Computed values

Task: estimate the r²SCAN result for a KGd2H2S2(01-15) slab (R-3m).
Answer: surface energy per unit area 0.51 J/m2

Task: estimate the r2SCAN+rVV10 result for a Pb3Hf5Si8O32(110) slab (P-4m2).
Answer: surface energy per unit area 1.50 J/m2

Q: What does r²SCAN give for a Cu6GaGe(001) slab (P4/mmm)?
A: The surface energy per unit area is 1.39 J/m2.

Task: estimate the r²SCAN result for the (311) surface of Zr3WRe5 (Cmcm).
Answer: surface energy per unit area 3.03 J/m2

Q: What does r²SCAN give for a KHf2SbS6(0001) slab (P-31m) (remark: may be polar)?
A: The surface energy per unit area is 0.40 J/m2.

Task: estimate the r²SCAN result for a KSn2I4Br(100) slab (P21/c) (remark: perhaps lowered by a distortion).
Answer: surface energy per unit area 0.09 J/m2

Q: What does r²SCAN give for a (001)-oriented surface of TlCd2O2(BO3) (P2/m)?
A: The surface energy per unit area is 1.14 J/m2.

Q: What does r²SCAN give for the (331) surface of Lu2Mn2O7 (Fd-3m) (remark: may be polar)?
A: The surface energy per unit area is 1.65 J/m2.

Q: What does r2SCAN+U+rVV10 give for a CuPd(HCO3)(NO3)3(001) slab (P-1) (another cut)?
A: The surface energy per unit area is 0.31 J/m2.

Q: What does r²SCAN give for a BiRuS(12-1) slab (Pc) (remark: may be polar)?
A: The surface energy per unit area is 0.93 J/m2.

Task: estimate the r²SCAN result for a Zn24Be7PtTe32(40-3) slab (C2).
Answer: surface energy per unit area 0.32 J/m2

Q: What does r²SCAN give for a GaTiO3F(110) slab (P4/m) (remark: perhaps lowered by a distortion)?
A: The surface energy per unit area is 0.55 J/m2.

Task: estimate the r2SCAN+rVV10 result for a Hf2AlN MAX phase(10-12) slab (P63/mmc).
Answer: surface energy per unit area 2.23 J/m2

Task: estimate the r2SCAN+rVV10 result for a Sc4RuBr6(210) slab (Pbam) (remark: may be polar).
Answer: surface energy per unit area 0.22 J/m2

Q: What does r²SCAN give for a LaNi2As2(201) slab (Pnma) (no spin) (remark: perhaps lowered by a distortion)?
A: The surface energy per unit area is 1.08 J/m2.

Q: What does r²SCAN give for a LiMnPd14S16(10-1) slab (C2)?
A: The surface energy per unit area is 0.79 J/m2.